Simulation summary

Sb$_{4}$O$_{4}$BrF$_{3}$ (Pc, #7) by r²SCAN+rVV10 -> E$_{f}$ -1.72 eV per atom
In$_{6}$Ga$_{4}$Te$_{25}$ (C2/m, #12) by r²SCAN+rVV10 -> E$_{f}$ -0.29 eV per atom
KBaYS$_{3}$ (C2/m, #12) by r2SCAN -> E$_{f}$ -2.23 eV per atom
SrCa$_{3}$Al$_{3}$Si$_{5}$ (P$\bar{6}$m2, #187) by r2SCAN -> E$_{f}$ -0.42 eV per atom
ZnThN$_{2}$ (Pnma, #62) by HSE06 -> E$_{f}$ -1.00 eV per atom
Ru$_{3}$OsGa$_{4}$Al$_{4}$ (C2, #5) by r2SCAN -> E$_{f}$ -0.57 eV per atom
full-Heusler Fe$_{2}$TiGe by r²SCAN+rVV10 -> E$_{f}$ -0.32 eV per atom
Hf$_{4}$Ru$_{3}$CuSb$_{4}$ (P$\bar{4}$3m, #215) by r2SCAN -> E$_{f}$ -0.64 eV per atom
CaCu$_{2}$Si$_{2}$ (I4/mmm, #139) by r2SCAN -> E$_{f}$ -0.43 eV per atom
MoRuGe (F-43m) by r2SCAN -> E$_{f}$ -0.15 eV per atom
LiCa$_{3}$Mg$_{5}$P$_{5}$S (P3m1, #156) by HSEsol -> E$_{f}$ -1.20 eV per atom
LiBiTe$_{2}$ (R$\bar{3}$m, #166) by HSE06 -> E$_{f}$ -0.58 eV per atom